Crystal  Space group  Method  Polycrystalline shear wave velocity [km/s]  θ_D from the mean sound velocity [K]
GeSi9  I-4  GFN1-xTB (tight binding)  4.324  509.4
KNa₂MgH₅  Immm, No. 71  GGA-PBEsol  3.565  488.8
Al₇PAs₅Sb  R3m, No. 160  GGA-PBEsol  3.240  375.8
Hf₃VP₄  P3m1, No. 156  GGA-PBEsol  3.115  405.3
KSiH3  P21/m  r²SCAN  2.501  326.7
BaSr₃AsSbBr₂  Pm, No. 6  GGA-PBEsol  1.779  180.2
Zn₂Cd₄Te₅Se  Cm, No. 8  Stillinger-Weber (force field)  1.934  205.0
Rb₂CuAuC₄  Pmmm, No. 47  PET-OMat-S (machine-learned potential)  1.866  207.5
MgRuSi₂O₆  C2/m, No. 12  GGA-PBEsol  3.524  536.1
Zr2TiFe3  R-3m  GGA-PBEsol  2.757  376.8
CdZn3Se2STe  Cm  GGA-PBEsol  2.061  237.6
CaMgTi₂O₆  R3, No. 146  r²SCAN  4.550  677.2
GaBAsSb  Pmm2  r²SCAN  3.215  386.4
Mo₆B₂Ge  P312, No. 149  PET-MAD-S 1.6 (machine-learned potential)  3.042  416.3
Ti₃Si₃Mo₂Ru₄  I4/mmm, No. 139  SevenNet-0 (machine-learned potential)  2.508  350.9
ordered TlInBr₀.₅Cl₂.₅  P1, No. 1  PET-OMAD-S (machine-learned potential)  0.865  92.33